rev-vdW-DF2 predicts that single Zr atom on free-standing ML 1H-TaS2 with one empty S column (where it lands) has a Zr Bader charge of 1.20 e, a site-projected moment of Zr (Hirshfeld scheme) of 0.02 Bohr magnetons, a total magnetic moment of 0.57 Bohr magnetons, a distance of closest approach between Zr and S atoms of 2.43 Å and a distance of closest approach between Zr and Ta atoms of 2.80 Å.
r2SCAN-D4//ωB97X-D3(BJ) gives the insertion reaction SiH2Cl2 + SiF2 → SiHCl2SiHF2 in the gas phase a reaction enthalpy ΔH_r (298 K) of -133.0 kJ mol⁻¹.